monoclinic HfO2(010) between Mo(110) electrodes with 5.6 more O per nm², added Al atom (bonded to 5 O at 1.79 to 2.06 Å; 3.3 Å into the monoclinic HfO2(010) from the electrode's outer plane) at Al on Hf's site (3.3 Å into the monoclinic HfO2(010) from the electrode's outer plane) in a stack | LAK ΔSCF on r2SCAN geometries (remark: atoms' shifts narrowly missed their lab check; one small model of the interface; atoms move off their sites; the oxide's binding energies are probably too high) | Al 2p CEBE (zero at E_F, scale calibrated to one measured line) 74.82 eV
metal-insulator-metal stack (monoclinic HfO2(001), Ti3AlC(001) electrodes), Al atom (bonded to 1 O at 1.87 Å and 7 Ti at 2.74 to 3.10 Å; 3.2 Å from the defect's centre; in the electrode's outer plane) at La on Ti's site (0.5 Å outside the electrode's outer plane) in a stack | r2SCAN ΔSCF (remark: atoms' shifts narrowly missed their lab check; one small model of the interface; atoms move off their sites; the stack's own moments are left out) | Al 2p CEBE (zero at E_F, scale calibrated to one measured line) 72.43 eV